Computed values

According to LDA, Ni3Si (Pm-3m) (remark: doubtful) has a N(E) within ~0.4 eV of E_F of 0.499 states/eV per atom.
According to GGA-PBE, Sn3Ni3TiZrHf (Cm, #8) has a directional harmonic mean hole mass ⟨1/m_h*⟩⁻¹ of 0.704 m_e and a ΔE_mix vs. Imm2 HfZr2Ni3Sn3 and Imm2 HfTi2Ni3Sn3 of 5.491 meV/atom.
At the PET-OMAD-S (machine-learned potential) level, a Pb4SSeTe2(010) slab (C2/m, #12) (8.8-Å-thick slab) shows a surface energy γ of 0.3 J m-2.
At the MACE-MPA-0 (machine-learned potential) level, a neutral gallium-on-aluminum antisite in AlGa2As3 (Cm, #8) (vs. pure elements, 30 atoms/cell) shows a ΔE_f of 0.3 eV.
According to TPSS, Mo3W3B2P2 (Amm2, #38) has a N(E) within ~0.4 eV of E_F of 0.557 states/eV per atom.
At the GGA-PBE level, a (10-10) film of PdTe2 (about 11 Å thick) shows a work function Φ of 4.8 eV.
According to r²SCAN, aluminum at the silicon position (next to 4 Ge, 2 Si, 4 Ti and 2 W) in Ti3WSi3Ge (Pm, #6) (Al doping level: 16.7%) has a lattice parameter along the a axis of 4.966 Å, a lattice parameter b of 2.903 Å, a unit-cell edge length c of 8.376 Å, an average of the 12 shortest interatomic distances from the doping site of 2.803 Å and a volume change per atom of 0.379 %.
At the GGA-PBEsol level, a neutral silicon monovacancy (site 1 of 3) in MoSi3C4 (P3m1, #156) (32-atom simulation cell) (remark: doubtful: the average over energy may be far from the value at the Fermi level itself, and can even change the other way) shows a N(E) within ~0.4 eV of E_F of 0.282 states/eV per atom.
According to r²SCAN, In substituting for Si in 3C-SiC (F-43m) (1 in 16) (remark: doubtful: it includes the strain energy of another functional's geometry) has a substitution energy E_sub of 4.4 eV.
According to LDA, a CrB-type NiB(001) slab (4.5-Å-thick slab) (remark: doubtful: it includes the strain energy of another functional's geometry) has a surface energy γ of 3.0 J m-2.
At the MACE-MPA-0 (machine-learned potential) level, ZnGeO3 (Ibam) shows a formation energy per atom of -1.7 eV/atom.
According to AM05, a neutral arsenic-on-aluminum antisite in ordered Al0.25Ga0.75As (Pm-3m, #221) (32-atom simulation cell) has a N(E) within ~0.4 eV of E_F of 0.490 states/eV per atom.
According to AM05, GaAlScLaO6 (R3, #146) (remark: doubtful: it includes the strain energy of another functional's geometry) has a ΔE_mix vs. R3 LaAl2GaO6 and R3 LaSc2GaO6 of -37.33 meV/atom.
According to GGA-PBEsol, nickel at the manganese position in MnTe (P6_3/mmc, #194) (substitution level 1/18) has a N(E) within ~0.4 eV of E_F of 0.479 states/eV per atom, a near-E_F spin polarization of 6.08 %, a net spin magnetization integrated over the cell of 3.801 μB and a largest atomic spin magnetic moment of 3.776 μB.
At the GGA-PBEsol level, CuPtO2 (Pmna, #53) shows a volume per atom of 12 Å^3/atom.
According to GGA-PBEsol, an ordered W0.6Mo0.4(001) slab (C2/m, #12) (14.9-Å-thick slab) has a work function Φ of 3.9 eV.
At the LDA level, a SnCs2I6(111) slab (Fm-3m, #225) (7.0-Å-thick slab) shows a computed energy band gap of 0.6 eV.
At the GGA-PBEsol level, a (110)-oriented film of FeNi (approximately 9 Å thick, {100} in cubic notation, with ruthenium replacing the outermost iron) shows a nearest-neighbor distance averaged over all atoms of 2.449 Å, a vertical distance between the top and bottom atoms of 7.155 Å and a shortest interatomic distance between a substituted site and the remainder of the film of 2.487 Å.
At the TPSS level, FeSr2H6 (Fm-3m, #225) (remark: doubtful: it includes the strain energy of another functional's geometry) shows a formation energy per atom of -0.5 eV/atom.
According to PBE+D3(BJ), a free-standing 2D crystal of TiSSe (P-3m1, #164) (4-layer) has a computed energy band gap of 0.0 eV.
According to PBEsol+D3, a free-standing 2D crystal of GaIn5Te3Se3 (Cm, #8) (1L) has a computed minimum direct band gap of 1.493 eV.
At the GGA-PBE level, chlorine at the oxygen position (next to 5 Ca and 1 Cd) in CdCa3O4 (Cmmm, #65) (substitution level 1/16) (remark: doubtful: it includes the strain energy of another functional's geometry) shows a substitution energy E_sub of 3.5 eV.
At the GGA-PBEsol level, the (010) surface of TaW (P2/m) (20.4 Å film) shows a surface energy γ of 3.1 J m-2.
At the AM05 level, an ordered Sc0.75In0.25N(100) slab (I4/mmm, #139) (11.3-Å-thick slab) (remark: doubtful: it includes the strain energy of another functional's geometry) shows a surface energy γ of 1.2 J m-2.
At the GGA-PBE level, a neutral Sn vacancy (next to 4 Ge) in Sn2Ge5Si (P3m1) (32-atom cell, from the pure elements) (remark: doubtful: it includes the strain energy of another functional's geometry) shows a ΔE_f of 1.2 eV.
According to GGA-PBEsol, a neutral platinum-on-palladium antisite (next to 9 Pd and 3 Pt) in Pd4Pt (R-3m, #166) (35-atom simulation cell) (remark: doubtful) has a N(E) within ~0.4 eV of E_F of 1.579 states/eV per atom.
At the r2SCAN+rVV10 level, a VSe(11-20) slab (P6_3/mmc, #194) (5.5-Å-thick slab) (remark: not the ground state; doubtful: it includes the strain energy of another functional's geometry) shows a surface energy γ of 1.4 J m-2.
According to r2SCAN+D3(BJ), a neutral selenium interstitial in TiHf2Se6 (C2/m, #12) (27-atom simulation cell) has a N(E) within ~0.4 eV of E_F of 0.072 states/eV per atom.
At the r²SCAN level, a NiPd2RuGe2(001) slab (P-4m2, #115) (19.2-Å-thick slab) shows a N(E) within ~0.2 eV of E_F of 0.792 states/eV per atom.
At the GGA-PBEsol level, a MoWGeSi3(110) slab (P4mm, #99) (9.1-Å-thick slab) shows a work function Φ of 4.4 eV.
At the GGA-PBE level, sulfur at the arsenic position in Cu4SrAs2 (R-3m, #166) (S doping level: 25%) shows a N(E) within ~0.4 eV of E_F of 0.237 states/eV per atom.
At the HSEsol level, aluminum at the silicon position (6-fold site) in Si3N4 (I4_1/amd, #141) (substitution level 1/12) shows a computed largest E_g near the Fermi energy of 3.773 eV, a computed energy separation between the highest filled and lowest empty states of 0.000 eV and a largest atomic spin magnetic moment of 0.159 μB. Experimentally, undoped Si3N4 (amorphous) has a band gap of 5.0 eV (stoichiometric).